Computed values

According to DFT-r2SCAN, an O atom (bonded to 1 In and 3 Zn; 3.67 Å from the defect) at interstitial H (charge -1; as H on metal; nearest metals In at 1.8 Å, Ga at 1.9 Å, Zn at 2.5 Å, Zn at 3.2 Å and In at 3.3 Å) in amorphous In-Ga-Zn oxide (In:Ga:Zn = 2:1:3) (remark: not checked against measurements; a learned potential made the glass; usually not the lowest form at this charge; includes a lasting rearrangement of the glass; without the cell's charged background, about 0.2 eV higher per unit of positive charge; with the core hole its sign may differ) has an initial-state O 1s core-level shift (CLS) from the mean O binding energy in the defect-free film of 0.52 eV and an O 1s binding energy shift in the initial-state approximation, relative to the same atom without the defect of -0.01 eV. At the DFT-r2SCAN level, a recoil event initiated on the phosphorus sublattice of cubic gallium phosphide in F$\bar{4}$3m, #216 (one simulation of a primary knock-on atom with 4 bonds to gallium, 0 K cell of 144 atoms, launched with 14.3 eV roughly 3° off [$\bar{1}$$\bar{1}$$\bar{1}$] and 3° from head-on toward a bonded neighbor, launch line passing 0.1 Å from the gallium atom 2.4 Å ahead) (remark: not checked against measurements) shows a stored energy E$_{stored}$ of the displacement damage after structural relaxation of 6.43 eV. At the rev-vdW-DF2 level, the dissociation of adsorbed SiI$_{3}$ into adsorbed SiI$_{2}$ and I on the Co/Si-terminated CoSi$_{2}$(110) surface (remark: not checked against measurements; an adsorbate has partly split) shows a reaction energy relative to isolated adsorbed species, without coadsorbate interactions of -0.35 eV. According to HSE06 on r2SCAN geometries, an O atom (neighbours Ga at 1.83 Å (which has 4 O), Ga at 1.83 Å (3 O), Zn at 1.99 Å (4 O); 3.3 Å from the defect) at an O vacancy (charge +1; the missing O was bonded to 2 Ga and 1 Zn; nearest metals Ga at 1.8 Å, Zn at 1.9 Å, Ga at 2.2 Å, Ga at 2.7 Å and Zn at 3.3 Å) in gallium zinc oxide (amorphous, 2 Ga per 1 Zn) (remark: not checked against measurements; a learned potential made the glass; this form is never the stable one in HSE06) has an isotropic component of the ¹⁷O hyperfine tensor of -52.3 MHz, a ¹⁷O hyperfine principal value (smallest in magnitude) of -40.6 MHz, a ¹⁷O hyperfine coupling A$_{yy}$ (intermediate-magnitude principal value) of -40.9 MHz and a principal value of A(¹⁷O) with the largest magnitude of -75.5 MHz. At the TASK on r2SCAN geometries level, Ti-doped ZnO (P63mc, 6.25% of Zn sites substituted, 2.6×10²¹ cm⁻³) (neutral dopants repeated periodically, r2SCAN lattice constants of the undoped host, site symmetry m (C$_{s}$), SOC neglected) (remark: the same calculation in HSE06 missed its lab check; another form is close in energy, and other methods may prefer it) shows a computed band-gap change ΔE$_{g}$ for jellium electron doping of the pure host to the same carrier concentration of -0.145 eV, an optical bandgap increase of the undoped host with as many excess electrons in a homogeneous neutralizing background of 1.833 eV, a Drude effective mass of the pure host with as many conduction electrons on a homogeneous positive background of 0.556 m_0 and an unscreened ħω_p (undoped host, same electron count, jellium background) of 2.56 eV. According to DFT-r2SCAN, Sr substituting for In ($\mathrm{Sr_{In}}$) in monoclinic InAl$_{7}$N$_{8}$ in Cm, #8 (ordered phase of the alloy) has a Q$_{Bader}$(Sr), q = +1 of 1.43 e and a Q$_{Bader}$(Sr), q = -1 of 1.37 e. According to r2SCAN+rVV10//rev-vdW-DF2, gaseous In2(C2H6NO)2(Et)4 in the saturated vapor over solid In2(C2H6NO)2(Et)4 (C2H6NO has SMILES NCC[O-]) (molecular crystal, space group P21/c, Z = 2 in the primitive cell, hypothetical structure based on the Al analogue) (remark: the same calculation in rev-vdW-DF2 missed its lab check on differences between like compounds; melting and decomposition are ignored) has a vapor mole fraction y$_{i}$ at P$_{sat}$ = 1 Torr of 1. According to r2SCAN+rVV10 on rev-vdW-DF2 geometries, an ordered monolayer of the amine C6H7N (R-NH2 → RNH2*, R = phenyl) on bare tetragonal SrTiO3(001), TiO2-ended (remark: this kind of calculation missed its lab check; at one density or more, not every molecule is bonded to the surface) has a most stable coverage by energy per molecule (among 2.2, 3.3 and 4.95) of 3.30 molecules/nm².